Relaxed structures from a DFT study of Cl on O's site next to interstitial H in ZrO2 (P21/c); on the O site with 3 Zr at a mean 2.09 Å

They can include metastable forms, forms that only their symmetry keeps from distorting, and reference structures, such as a clean host or a free molecule. Many lattices were held, and may come from another functional. Learned potentials proposed many of the starting structures, and made any amorphous part.

A supercell with the defect (1 Cl, 1 H, 95 O and 48 Zr atoms, charge +1, net moment 1 μB), relaxed in HSE06:
145
Lattice="-4.2917 -10.4497 -5.2508 4.2917 -10.4497 5.2508 -11.1685 5.2249 5.2802" pbc="T T T"
Zr -3.352 -10.215 -3.769
O -4.915 -9.096 -2.75
O -4.205 -11.863 -2.654
O -4.492 -6.566 -2.502
O -2.643 -14.821 -1.821
O -2.636 -9.575 -1.818
O -2.616 -4.334 -1.832
Zr -5.679 -10.798 -1.585
Zr -6.059 -5.449 -1.52
Cl -7.963 -9.995 -1.241
Zr -3.805 -13.301 -1.091
Zr -3.793 -8.044 -1.085
O -7.075 -12.477 -0.951
Zr -9.121 -7.829 -0.977
O -2.103 -17.418 -0.775
O -2.074 -12.182 -0.8
O -12.393 -6.951 -0.788
O -7.267 -7.022 -0.825
O -2.086 -6.937 -0.792
O -0.227 -19.616 -0.133
O -5.398 -14.434 -0.093
O -0.234 -14.411 -0.112
O -5.318 -9.202 -0.098
O -0.226 -9.177 -0.116
O -10.585 -9.149 -0.081
O -5.387 -3.952 -0.104
O -10.539 -3.937 -0.098
O -0.225 -3.949 -0.132
O -4.947 -6.486 0.118
O -4.853 -11.763 0.177
O -10.12 -6.441 0.164
O -3.039 -13.976 0.813
O -3.025 -8.721 0.812
O -13.339 -3.471 0.797
O -8.232 -3.464 0.838
O -3.048 -3.503 0.803
O -8.34 -8.526 0.991
Zr -1.325 -18.073 1.113
Zr -1.33 -12.845 1.101
Zr -6.505 -7.627 1.124
Zr -1.326 -7.623 1.108
Zr -11.638 -2.376 1.113
Zr -6.506 -2.405 1.104
Zr -1.302 -2.402 1.05
Zr -6.477 -12.874 1.17
Zr -11.686 -7.619 1.162
Zr -4.231 -15.455 1.54
Zr 0.91 -15.452 1.524
Zr -9.404 -10.199 1.544
Zr -4.238 -10.216 1.537
Zr 0.909 -10.23 1.527
Zr -4.238 -5.012 1.532
Zr 0.895 -4.997 1.534
Zr -4.25 0.148 1.457
Zr -9.41 -4.97 1.583
O -7.655 -11.298 1.744
O -2.533 -16.572 1.844
O -2.523 -11.34 1.831
O -2.535 -6.125 1.844
O -12.764 -6.039 1.817
O -7.655 -6.044 1.808
O -7.659 -0.857 1.833
O -2.446 -0.876 1.858
O -5.823 -14.311 2.529
O -0.665 -14.345 2.52
O -10.996 -9.103 2.549
O -5.827 -9.107 2.517
O -0.656 -9.112 2.515
O -5.827 -3.904 2.531
O -0.709 -3.899 2.515
O -10.963 -3.847 2.543
O -5.714 1.375 2.525
O -0.2 -11.804 2.747
O -5.36 -6.586 2.748
O -5.371 -1.395 2.725
O -5.403 -16.955 2.784
O -10.516 -11.773 2.758
O -5.367 -11.793 2.771
O -10.498 -6.564 2.785
O -0.202 -6.585 2.767
O -10.496 -1.322 2.772
O -8.672 -14.773 3.432
O -3.489 -9.562 3.435
O 1.659 -9.57 3.446
O -3.501 -4.345 3.448
O -8.621 0.901 3.444
O -3.503 -14.805 3.459
O -8.67 -9.611 3.462
O -8.649 -4.337 3.465
Zr -6.988 -15.838 3.747
Zr -6.924 -10.655 3.735
Zr -1.772 -10.672 3.71
Zr -6.945 -5.475 3.726
Zr -1.765 -5.485 3.739
Zr -12.068 -0.217 3.746
Zr -6.924 -0.203 3.734
Zr -12.085 -10.67 3.761
Zr -12.075 -5.441 3.762
H -2.438 -2.832 3.874
Zr 0.483 -13.298 4.146
Zr -4.679 -13.27 4.176
Zr -9.843 -13.249 4.167
Zr -9.842 -8.065 4.173
Zr -4.681 -8.058 4.165
Zr 0.478 -8.068 4.171
Zr -4.813 -2.886 4.161
Zr -9.836 -2.816 4.185
Zr -9.826 2.409 4.156
O -8.094 -12.18 4.431
O 2.189 -12.171 4.444
O -8.108 -6.982 4.446
O -2.951 -12.18 4.464
O -2.955 -6.967 4.471
O -8.105 -1.712 4.464
O -6.241 -9.182 5.144
O -1.082 -9.207 5.139
O -6.282 -3.975 5.143
O -10.927 3.974 5.322
O -10.937 -11.717 5.397
O -5.781 -11.705 5.389
O -0.616 -11.725 5.368
O -10.928 -6.494 5.407
O -5.788 -6.495 5.372
O -0.63 -6.519 5.404
O -10.933 -1.259 5.407
O -5.788 -1.279 5.372
O 1.231 -8.758 6.14
O -9.074 -8.721 6.077
O -3.912 -8.719 6.072
O -9.08 -3.483 6.087
O -3.952 -3.466 6.066
O -9.099 1.752 6.091
Zr -7.356 -7.619 6.365
Zr -2.207 -7.615 6.376
Zr -7.375 -2.373 6.383
Zr -5.105 -10.226 6.794
Zr -5.126 -5.006 6.782
O -8.537 -11.329 7.095
O -8.536 -6.102 7.088
O -3.401 -6.092 7.081
O -8.557 -0.881 7.107
O -6.665 -9.094 7.774
O -6.687 -3.866 7.769
O -6.207 -6.561 7.988
Zr -7.774 -5.436 8.985
